First-principles data

Compound; Space group; Case; Method; Remark; Formation energy [eV]
Y2ScInN4; Pmm2, no. 25; Sc_Y^× center (site 1 of 2), relative to the pure elements, supercell of 32 atoms; GGA-PBEsol; -; -0.27
Cd5Hg2Te7; Cm, no. 8; V_Hg^× center (site 1 of 2), relative to the pure elements, supercell of 42 atoms; r²SCAN; -; 1.91
ordered HfS1.5Se0.5; -; V_Se^× center (site 2 of 2) in a sheet, relative to the pure elements, supercell of 36 atoms; SevenNet-l3i5 (machine-learned potential); -; 1.95
LaPd2Al2; P4/nmm, no. 129; La_Al^× center (4-fold site), relative to the pure elements, supercell of 30 atoms; SevenNet-0 (machine-learned potential); -; 1.03
HfTa4VC4; P2/m, no. 10; v_Ta^× center (site 1 of 2), relative to the pure elements, supercell of 30 atoms; r2SCAN+SOC; doubtful: it includes the strain energy of another functional's geometry; 5.56
WFePd6; P4/mmm, no. 123; Pd_Fe^× center, relative to the pure elements, supercell of 32 atoms; vdW-DF2; doubtful: it includes the strain energy of another functional's geometry; -0.09
VFe2Pt9; P4/mmm, no. 123; neutral vanadium-on-platinum antisite defect (site 1 of 4), relative to the pure elements, supercell of 48 atoms; r2SCAN+rVV10; doubtful: it includes the strain energy of another functional's geometry; -0.45
Ga3P2As; P63mc, no. 186; V_As^× center, relative to the pure elements, supercell of 36 atoms; PET-OMat-S (machine-learned potential); -; 2.64
UAuCu4; F-43m, no. 216; Cu_U^× center, relative to the pure elements, supercell of 24 atoms; HSE; "not the ground state; doubtful: it includes the strain energy of another functional's geometry"; -0.23
ordered Ba0.0625Sr0.9375; P4/mmm, no. 123; V_Sr^× center (site 1 of 7), strontium-rich, 32 atoms/cell; optB88-vdW; doubtful: it includes the strain energy of another functional's geometry; 1.10
SrCa3Sn4O12; Pm; neutral O vacancy (site 3 of 8), 40-atom cell, from the pure elements; r2SCAN+D3(BJ)-ATM; -; 4.87
TaNbWMo; Cmm2, no. 35; V_Nb^× center, relative to the pure elements, supercell of 36 atoms; r²SCAN; -; 3.78
TiTaCo2Al4; Pmm2, no. 25; V_Ta^× center, relative to the pure elements, supercell of 32 atoms; optB86b-vdW; doubtful: it includes the strain energy of another functional's geometry; 1.16
Zn2Ga3Al6; R-3m, no. 166; V_Zn^× center, relative to the pure elements, supercell of 44 atoms; GGA-PBEsol; -; 0.50
Au3Cu5Sn8; P3m1, no. 156; V_Au^× center (site 1 of 3), relative to the pure elements, supercell of 48 atoms; SevenNet-0 (machine-learned potential); -; 0.80
Sn2Si4C5Ge; P2; neutral Si interstitial, 24-atom cell, from the pure elements; r²SCAN; -; 4.92
Zr4GaSnN2; P-6m2, no. 187; Zr_Ga^× center, relative to the pure elements, supercell of 32 atoms; r2SCAN-L; doubtful: it includes the strain energy of another functional's geometry; 1.58
LiNbTe2; P63/mmc, no. 194; Te_Li^× center, relative to the pure elements, supercell of 32 atoms; GGA-PBEsol; -; 4.37
Ba5Ga2Sb; Fmmm; neutral Ga vacancy (site 2 of 2), 32-atom cell, from the pure elements; r²SCAN; -; 1.37
Sc2CuAl; P4/mmm, no. 123; V_Cu^× center, relative to the pure elements, supercell of 32 atoms; DFT-LDA; doubtful: it includes the strain energy of another functional's geometry; 1.30
Ni2Ge; P-62m; neutral Ge-on-Ni antisite (13-fold site), 27-atom cell, Ge-rich; PET-MAD-S 1.6 (machine-learned potential); -; 1.01
Co7Ni2; P-31m; neutral Ni vacancy, 27-atom cell, Ni-rich; vdW-DF-cx; doubtful: it includes the strain energy of another functional's geometry; 2.12
CaPdNiAl5; Imm2, no. 44; V_Ni^× center, relative to the pure elements, supercell of 32 atoms; r²SCAN; -; 2.00
PbCd5Se6; R3, no. 146; V_Se^× center (site 3 of 4), relative to the pure elements, supercell of 24 atoms; PET-MAD-S 1.6+D3(BJ) (machine-learned potential); -; 2.69